Simulation summary

Compound & System & Method & Remark & C_Q (e²qQ/h) of ¹⁷O [MHz] \\
\hline
amorphous InGaZnO$_4$ quenched at 270 K/ps & O atom (bonded to 1 Ga and 2 Zn; 3.54 Å from the defect) at interstitial H (charge -1; as a hydroxyl; nearest metals Zn at 2.4 Å, Zn at 2.4 Å, In at 2.5 Å, Ga at 2.6 Å and In at 2.6 Å) & LAK on r2SCAN geometries & such values missed their lab check; a learned potential made the glass; metals trap two of the electrons, and in HSE06 such forms are almost never as stable as charge +1; the sign means little, as η is near 1 & 4.19 \\